Computed values

Rb2O (space group R-3m), (10-11) surface, 18.2 Å film; PBE; mean nearest-neighbor separation 2.744 angstrom; extent of the slab's atomic coordinates along the surface normal 16.87 angstrom; minimum interatomic distance 2.669 angstrom
orthorhombic NbW (space group Cmmm); PBEsol; mean density of states in a window of roughly ±0.2 eV centred on E_F 0.593 states/eV per atom; average v_F 7.738 10⁵ m/s
orthorhombic IrSbTe(100) surface (space group Pca2₁), 6.4 Å film; PBE; E_vac − E_VBM 4.81 eV
HfSi2N4 (space group Pm); PBE (remark: doubtful: it includes the strain energy of another functional's geometry); ΔH_f -1.21 eV per atom
orthorhombic Sr₃GaP₃ (space group Cmce), neutral Sr vacancy (V_{Sr}) (7-fold site), 28-atom cell; PBEsol; mean radial shift ⟨Δr⟩ of the defect's first neighbours (negative if inward) -0.094 angstrom; largest displacement of a host atom 0.967 angstrom
orthorhombic W₂MoSi₆ (space group Immm), As atom occupying a Si lattice site (As_{Si}) (next to 1 Mo, 5 Si and 4 W), 1 in 18; AM05; mean density of states in a window of roughly ±0.4 eV centred on E_F 0.169 states/eV per atom
orthorhombic LiTi₂O₄(010) surface (space group Imm2), 4.0 Å film; r2SCAN+D3(BJ) (remark: doubtful: it includes the strain energy of another functional's geometry); γ_surf 0.96 J m⁻²
orthorhombic PbSnSTe(100) surface (space group Pmmn), 8.7 Å film; r2SCAN; mean nearest-neighbor separation 2.738 angstrom; extent of the slab's atomic coordinates along the surface normal 6.702 angstrom; minimum interatomic distance 2.609 angstrom